r2SCAN shifted to the HSE06 gap run on Dy2W3O12 (space group C2/c, #15) (remark: 4f levels left out) finished: energy at which direct absorption first reaches 1 per micrometre = 5.46 eV, calculated blueshift of the absorption onset from the bandgap = 0.21 eV, energy at which direct absorption first reaches 10 per micrometre = 5.62 eV, α at 589 nm (direct transitions only) = 0.00 per μm, ideal solar cell efficiency η (thickness L = 0.5 μm, direct absorption) = 0.0 %
r²SCAN run on V3Ge5 (space group Pnna, #52) finished: magnetization = 0.040 T, spin polarization at EF = -26 %
r²SCAN run on Na2Cr2SnSe6 (space group C2/m, #12) finished: b-axis hole effective mass = 0.63 mₑ, hole effective mass along [100] = 0.76 mₑ, out-of-plane hole effective mass (⊥ ab) = 17 mₑ
HSE run on (NH4)2CO3·H2O (space group Pnma, #62) finished: calculated band gap Eg = 6.11 eV